First-principles data

crystal	system	method	effective coordination number of iron	average bond distance of Fe to its bonded neighbors [angstrom]	effective coordination number of hafnium	average bond distance of Hf to its bonded neighbors [angstrom]	effective coordination number of zirconium	average bond distance of Zr to its bonded neighbors [angstrom]
Fe-substituted polar orthorhombic Hf0.5Zr0.5O2 with Fe on 6.25% of cation sites and 1.56% of the O sites vacant to compensate it	stress-free, Hf15Zr15Fe2O63 SQS supercell, one configuration	r²SCAN+rVV10	5.3	2.036	6.7	2.126	6.7	2.141